DFT results

According to r²SCAN+rVV10, monoclinic F6GeZr (#13) has a number of electrons in occupied 2p states per F atom of 5.5 and a centroid of the occupied F 2p PDOS (E_VBM = 0) of -3.70 eV. According to r2SCAN, monoclinic Ac2HgO8Os (#12) has a number of electrons in occupied 5d states per Os atom of 4.6, a centroid of the occupied Os 5d PDOS (E_VBM = 0) of -5.71 eV, a number of electrons in occupied 2p states per O atom of 4.7 and a centroid of the occupied O 2p PDOS (E_VBM = 0) of -2.12 eV. At the r2SCAN level, La6WO12 (R-3) shows a number of electrons in occupied 5d states per La atom of 1.1, a centroid of the occupied La 5d PDOS (E_VBM = 0) of -1.83 eV, a number of electrons in occupied 4f states per La atom of 0.2, a centroid of the occupied La 4f PDOS (E_VBM = 0) of -0.88 eV, a number of electrons in occupied 5d states per W atom of 3.0 and a centroid of the occupied W 5d PDOS (E_VBM = 0) of -3.89 eV. At the r²SCAN+rVV10 level, RbKSeS (P3m1) shows a number of electrons in occupied 3p states per S atom of 4.9 and a centroid of the occupied S 3p PDOS (E_VBM = 0) of -1.95 eV.